At the DFT-PBEsol level, Hf3NbSe8 (Pm-3m) (at 4.5 GPa) shows a DOS within ~0.4 eV of E_F of 0.609 states/eV per atom.
At the AM05 level, C2 Ge3 S2 (P3, no. 143) shows a DOS within ~0.4 eV of E_F of 0.172 states/eV per atom.
At the DFT-PBEsol level, Pb3CdSn2S6 (Cmmm) (remark: doubtful: the average over energy may be far from the value at the Fermi level itself, and can even change the other way) shows a DOS within ~0.4 eV of E_F of 0.057 states/eV per atom.
According to DFT (LDA), Fe3Co4PtPd4 (Pmm2) has a DOS within ~0.4 eV of E_F of 0.945 states/eV per atom, a spin polarisation near the Fermi level of -41.30 % and a max. atomic spin moment m_s of 2.852 Bohr magnetons.
According to DFT-PBE, PbTiCSn (P3m1) has a DOS within ~0.4 eV of E_F of 0.495 states/eV per atom.
According to rev-vdW-DF2, Li1 Nb1 O2 (P3m1, no. 156) (pressure: 4 GPa) has a DOS within ~0.4 eV of E_F of 0.268 states/eV per atom.
According to DFT-r2SCAN, Al8 Ca1 Co2 Mg1 (Cmmm, no. 65) (+2% biaxial strain in (001), no Poisson relaxation) has a DOS within ~0.4 eV of E_F of 0.264 states/eV per atom.
According to DFT (LDA), Nb (I4/mmm, no. 139) has a DOS within ~0.4 eV of E_F of 1.053 states/eV per atom.
At the DFT (LDA) level, Cd1 Se1 (Fm3̄m, no. 225) (remark: doubtful) shows a DOS within ~0.4 eV of E_F of 0.217 states/eV per atom.
At the DFT-r2SCAN level, Cu1 Rh1 (Pmma, no. 51) shows a DOS within ~0.4 eV of E_F of 0.969 states/eV per atom, a spin polarisation near the Fermi level of -36.61 % and a max. atomic spin moment m_s of 0.851 Bohr magnetons.
At the rVV10 level, Zn6Bi3BrCl2 (P31m) shows a DOS within ~0.4 eV of E_F of 0.210 states/eV per atom.
According to RPBE, C2 Nb1 Ta1 (P3m1, no. 156) has a DOS within ~0.4 eV of E_F of 0.323 states/eV per atom.
At the DFT-PBE level, Sn3 Te8 Zr1 (R3̄m, no. 166) shows a DOS within ~0.4 eV of E_F of 0.604 states/eV per atom.
At the WC level, Nb1 Se6 Te2 W3 (Pm, no. 6) (+1.6% strain along [010], no Poisson relaxation) (remark: doubtful) shows a DOS within ~0.4 eV of E_F of 0.273 states/eV per atom.
According to DFT-PBEsol, C1 Ge1 Sn1 Ta1 (P3m1, no. 156) (pressure: 4 GPa) has a DOS within ~0.4 eV of E_F of 0.466 states/eV per atom.
According to DFT-r2SCAN, C2 Hf1 Nb1 (Pmmn, no. 59) has a DOS within ~0.4 eV of E_F of 0.280 states/eV per atom.
At the DFT-PBE level, MnZn3 (P4/mmm) (+1.6% biaxial strain in the (001) plane) shows a DOS within ~0.4 eV of E_F of 0.409 states/eV per atom and a max. atomic spin moment m_s of 2.777 Bohr magnetons. In the lab, unstrained MnZn3 (α) shows an ordered moment of 2.5 μB (for Mn, neutron diffraction).
According to RPBE, rhombohedral Sb (R3̄m, no. 166) (remark: doubtful) has a DOS within ~0.4 eV of E_F of 0.167 states/eV per atom.
According to DFT-r2SCAN, Fe₂W Laves phase has a DOS within ~0.4 eV of E_F of 0.825 states/eV per atom, a spin polarisation near the Fermi level of -6.69 % and a max. atomic spin moment m_s of 2.590 Bohr magnetons.
At the AM05 level, Ge6 Pb1 Si5 (P3m1, no. 156) (-1.5% uniaxial deformation along [0001]) shows a DOS within ~0.4 eV of E_F of 0.112 states/eV per atom.
According to DFT-PBEsol, Mn3CuZn4 (Im-3m) has a DOS within ~0.4 eV of E_F of 0.545 states/eV per atom and a max. atomic spin moment m_s of 3.264 Bohr magnetons.
According to DFT-PBEsol, Co3 Rh1 (P6̄m2, no. 187) (+1.2% uniaxial deformation along [0001]) has a DOS within ~0.4 eV of E_F of 1.147 states/eV per atom, a max. atomic spin moment m_s of 1.625 Bohr magnetons, a strain energy per atom of 1.806 meV atom⁻¹ and a σ_uniaxial (tensile > 0) of 4.431 GPa.
According to DFT-PBEsol, O8 Ru3 W1 (R3̄, no. 148) (biaxially strained by +2.4% in the (0001) plane) has a DOS within ~0.4 eV of E_F of 0.657 states/eV per atom and an avg. in-plane stress (+ = tension) of 10.10 GPa.
According to r²SCAN+rVV10, C7 Ge1 Si6 Sn2 (P3m1, no. 156) has a DOS within ~0.4 eV of E_F of 0.097 states/eV per atom.